First-principles data

When PdPt(11$\bar{2}$0) (P$\bar{6}$m2, #187) (6.8 Å film) is calculated with HSE12 (remark: doubtful: it includes the strain energy of another functional's geometry), the surface energy is 1.64 J/m^2. When the (100) surface of CsGaSe2 (C2/c) (10.5 Å film) is calculated with r2SCAN+SOC (remark: doubtful: it includes the strain energy of another functional's geometry), the surface energy is 0.21 J/m^2. When Ag$_{2}$SiSe$_{3}$(010) (P2$_{1}$/c, #14) (3.4 Å film) is calculated with PET-OMat-S (machine-learned potential), the surface energy is 0.18 J/m^2. We ran HSE06 on antifluorite potassium polonide(111) (19.1 Å film) and found that its surface energy is 0.13 J/m^2. We ran HSE12s on V$_{7}$Ti$_{5}$(10$\bar{1}$0) (P$\bar{3}$m1, #164) (12.9 Å film) (remark: doubtful: it includes the strain energy of another functional's geometry) and found that its surface energy is 1.80 J/m^2. We ran HISS on Zn$_{2}$Ag$_{4}$Ca(100) (I4/mmm, #139) (10.4 Å film) (remark: doubtful: it includes the strain energy of another functional's geometry) and found that its surface energy is 0.92 J/m^2. We ran AM05 on the (101) surface of Sr3Ti2O6 (I4/mmm) (3.8 Å film) (remark: doubtful: it includes the strain energy of another functional's geometry) and found that its surface energy is 1.18 J/m^2. We ran PBEsol on the (100) surface of BaMgCuAs2 (I-4m2) (8.4 Å film) and found that its surface energy is 0.77 J/m^2. When AgAu$_{8}$Pd$_{2}$(001) (C2/m, #12) (12.3 Å film) is calculated with SG4 (remark: doubtful: it includes the strain energy of another functional's geometry), the surface energy is 1.52 J/m^2. When the (001) surface of Ru2CuAl3 (Pmma) (12.6 Å film) is calculated with r²SCAN, the surface energy is 1.51 J/m^2. We ran PBEsol on Mo$_{3}$W$_{2}$Ta$_{3}$(100) (Immm, #71) (6.4 Å film) (remark: doubtful: the cells may differ in a second way, such as a distortion that only some of them made, so their differences needn't come from the stated change) and found that its surface energy is 3.92 J/m^2. When MoNbO$_{4}$(100) (I$\bar{4}$m2, #119) (6.0 Å film) is calculated with PBEsol, the surface energy is 1.40 J/m^2. When the (100) surface of Ba2In3Bi2 (C2/m) (11.5 Å film) is calculated with r²SCAN (remark: doubtful: it includes the strain energy of another functional's geometry), the surface energy is 0.38 J/m^2. When Ga$_{4}$PdPtSc$_{2}$(010) (Amm2, #38) (4.2 Å film) is calculated with r²SCAN, the surface energy is 1.49 J/m^2. When W$_{4}$Nb$_{5}$(110) (I4/mmm, #139) (13.7 Å film) is calculated with HSE06 (remark: doubtful: it includes the strain energy of another functional's geometry), the surface energy is 2.81 J/m^2. We ran LDA on Rh$_{8}$Nb(110) (I4/mmm, #139) (11.4 Å film) (remark: doubtful: it includes the strain energy of another functional's geometry) and found that its surface energy is 2.83 J/m^2.